First-principles data

Q: What does r2SCAN give for MgCu2GeSe4 (I-42m) (-3% uniaxial deformation along [001])?
A: The mean transverse strain is 1.133 %.

Q: What does r2SCAN give for InCl (Cmcm)?
A: The longest distance from Cl to its first shell of neighbours is 3.151 Å.

Task: estimate the r2SCAN-L result for NiAu5 (Cmmm).
Answer: energy of formation 0.07 eV per atom

Task: estimate the HSE06 result for Sc2RuIn (P4/mmm) (remark: without LO-TO splitting).
Answer: top optical phonon 308 cm⁻¹